Calculated properties

DFT (r2SCAN) gives Ti₈Sn₄ON₃ (space group P3̄m1) an average Bader volume of Ti of 10.2 Å³, an average Bader volume of Sn of 25.7 Å³, an average Bader volume of O of 10.5 Å³ and an average Bader volume of N of 12.2 Å³.
DFT (r2SCAN) gives CaAl₂B₂₈ (space group P1) an average Bader volume of Ca of 11.3 Å³, an average Bader volume of Al of 4.2 Å³ and an average Bader volume of B of 8.1 Å³.
r²SCAN+rVV10 gives C₆H₁₈F₄GeP₂ (space group P2₁/c) an average Bader volume of Ge of 7.3 Å³, an average Bader volume of C of 12.8 Å³, an average Bader volume of P of 10.2 Å³, an average Bader volume of H of 6.4 Å³ and an average Bader volume of F of 15.9 Å³.
DFT (r2SCAN) predicts that Nd₃SbO₇ (space group Cmcm) has an average Bader volume of Nd of 16.5 Å³, an average Bader volume of Sb of 8.9 Å³ and an average Bader volume of O of 14.3 Å³.